{"formula": "ordered InTe0.5S0.5", "sg": "Fmmm", "case": "+2% equibiaxial strain in (100), other strain components zero", "xc": "r2SCAN", "average nearest-neighbour interatomic distance [angstrom]": 2.832, "shortest S–neighbor distance in the first coordination shell [angstrom]": 2.505, "maximum first-shell bond length around sulfur [angstrom]": 2.505}
{"formula": "Br1 O1 V1", "case": "two-dimensional (2D) nanosheet, lattice fixed to that of TiOBr", "xc": "r2SCAN", "average nearest-neighbour interatomic distance [angstrom]": 2.212, "thickness between the outermost atoms [angstrom]": 5.380, "average nearest-neighbor distance at the 4-coordinate V site [angstrom]": 2.066}
{"formula": "C1 Co2", "sg": "Pnnm", "case": "shear strain of +1.5% between the [001] and [010] directions", "xc": "r2SCAN", "average nearest-neighbour interatomic distance [angstrom]": 1.880, "shortest C–neighbor distance in the first coordination shell [angstrom]": 1.880, "maximum first-shell bond length around carbon [angstrom]": 1.895}
{"formula": "Fe1 Ni3", "sg": "R-3m", "case": "+2% equibiaxial strain in (0001), other strain components zero", "xc": "PBEsol", "average nearest-neighbour interatomic distance [angstrom]": 2.481, "shortest Fe–neighbor distance in the first coordination shell [angstrom]": 2.480, "maximum first-shell bond length around iron [angstrom]": 2.510}
{"formula": "AlSb", "sg": "F-43m", "case": "+1% uniaxial strain along [111], other dimensions held", "xc": "PBEsol", "average nearest-neighbour interatomic distance [angstrom]": 2.678, "shortest Sb–neighbor distance in the first coordination shell [angstrom]": 2.678, "maximum first-shell bond length around antimony [angstrom]": 2.687}
{"formula": "MoVSe4", "sg": "P-6m2", "case": "on the lattice of MoVS4", "xc": "PBE+D3(BJ)", "average nearest-neighbour interatomic distance [angstrom]": 2.455, "average nearest-neighbor distance at the 3-coordinate Se site [angstrom]": 2.455}
{"formula": "Mg1 O6 Pt1 Sr3", "sg": "R-3c", "case": "-2.4% uniaxial deformation along [1-100], cell otherwise fixed", "xc": "PBE", "average nearest-neighbour interatomic distance [angstrom]": 2.170, "shortest Sr–neighbor distance in the first coordination shell [angstrom]": 2.457, "maximum first-shell bond length around strontium [angstrom]": 2.737}
{"formula": "GeSiO4", "sg": "P21", "xc": "PBEsol", "remark": "doubtful", "average nearest-neighbour interatomic distance [angstrom]": 1.678, "shortest Ge–neighbor distance in the first coordination shell [angstrom]": 1.759, "maximum first-shell bond length around germanium [angstrom]": 1.772}
{"formula": "ordered SnSe0.75Te0.25", "sg": "R-3m", "case": "lattice fixed to that of Pb4Se3Te", "xc": "PBEsol", "average nearest-neighbour interatomic distance [angstrom]": 3.076, "average nearest-neighbor distance at the 6-coordinate Sn site [angstrom]": 3.094}
{"formula": "TaMo2B6", "sg": "P6/mmm", "case": "+1.5% shear strain between [11-20] and [1-100]", "xc": "PBEsol", "average nearest-neighbour interatomic distance [angstrom]": 1.965, "shortest B–neighbor distance in the first coordination shell [angstrom]": 1.753, "maximum first-shell bond length around boron [angstrom]": 1.777}
{"formula": "ordered LiTa0.5Nb0.5O3", "sg": "C2", "case": "+3% uniaxial deformation along [001], cell otherwise fixed", "xc": "PBEsol", "average nearest-neighbour interatomic distance [angstrom]": 1.976, "shortest O–neighbor distance in the first coordination shell [angstrom]": 1.953, "maximum first-shell bond length around oxygen [angstrom]": 2.150}
{"formula": "ScSbSeTe2", "case": "sheet", "xc": "PBE", "average nearest-neighbour interatomic distance [angstrom]": 2.870, "thickness between the outermost atoms [angstrom]": 6.920, "length of lattice vector a [angstrom]": 4.164, "average nearest-neighbor distance at the 6-coordinate Sc site [angstrom]": 2.874}